## CrIr2Rh [I-4m2], neutral Ir vacancy (site 1 of 2), 32-atom cell, from the pure elements
MACE-MPA-0 (machine-learned potential) results
ΔE_f: 2.12 eV

## Sn4Ge9Si3 [P1], neutral Si interstitial, 32-atom cell, from the pure elements
DFT-HSE06 results
remark: doubtful: it includes the strain energy of another functional's geometry
ΔE_f: 2.75 eV

## Ba1 Sb2 Sn1 Zn1 [Cc, no. 9], neutral V_Ba defect, 30-site supercell, all Δμ = 0 relative to the elemental phases
r2SCAN+SOC results
remark: doubtful: it includes the strain energy of another functional's geometry
ΔE_f: 3.16 eV

## Cd4 S1 Se1 Te2 [Pmm2, no. 25], neutral Se_Te defect, 32-site supercell, all Δμ = 0 relative to the elemental phases
DFT-PBEsol results
ΔE_f: -0.41 eV

## Nb3Ru4Cu [I4/mmm], neutral Nb vacancy (8-fold site), 32-atom cell, from the pure elements
GAM results
remark: doubtful: it includes the strain energy of another functional's geometry
ΔE_f: 3.88 eV

## Hf2 S8 Sn1 V1 [P2/m, no. 10], neutral Va_S defect (next to 1 Hf and 2 V), 36-site supercell, all Δμ = 0 relative to the elemental phases
rVV10 results
ΔE_f: 1.15 eV

## Co6 Ge1 Mn5 [Immm, no. 71], neutral V_Mn defect (site 1 of 3), 24-site supercell, all Δμ = 0 relative to the elemental phases
DFT-PBEsol results
ΔE_f: 2.32 eV

## Ga4 Pt3 Sn1 Sr2 [P-4m2, no. 115], neutral V_Pt defect (5-fold site), 30-site supercell, all Δμ = 0 relative to the elemental phases
DFT-HSE06 results
remark: doubtful: it includes the strain energy of another functional's geometry
ΔE_f: 2.39 eV

## In2AlPAs2 [P1], neutral As interstitial, 24-atom cell, from the pure elements
DFT-PBEsol results
ΔE_f: 2.77 eV

## Th2Pd2In [P4/mbm], neutral Th-on-In antisite, 30-atom cell, from the pure elements
DFT-HSE06 results
remark: doubtful: it includes the strain energy of another functional's geometry
ΔE_f: 1.88 eV

## Hf6 Pt1 Sn1 [Pm-3, no. 200], neutral Hf_Pt defect, 32-site supercell, all Δμ = 0 relative to the elemental phases
r2SCAN+SOC results
remark: doubtful: it includes the strain energy of another functional's geometry
ΔE_f: 3.54 eV

## Al2 O6 Zn3 [R3m, no. 160], neutral V_Zn defect (site 2 of 3), 44-site supercell, all Δμ = 0 relative to the elemental phases
DFT-r2SCAN results
ΔE_f: 5.89 eV

## Sc4BiSe2 [P21/m], neutral Sc vacancy (8-fold site), 28-atom cell, from the pure elements
PET-OMat-S (machine-learned potential) results
ΔE_f: 1.10 eV

## Rh1 Ru1 Sn1 Zn1 [F-43m, no. 216], neutral V_Sn defect, 32-site supercell, all Δμ = 0 relative to the elemental phases
DFT-r2SCAN results
remark: doubtful
ΔE_f: 4.16 eV

## S6 Y5 [C2/m, no. 12], neutral H_i defect, 33-atom host supercell, S-rich regime
DFT (LDA) results
remark: doubtful: it includes the strain energy of another functional's geometry
ΔE_f: 0.01 eV

## Cl3 Mg1 Rb1 [Pm-3m, no. 221], neutral V_Cl defect, 40-site supercell, all Δμ = 0 relative to the elemental phases
DFT-r2SCAN results
ΔE_f: 4.82 eV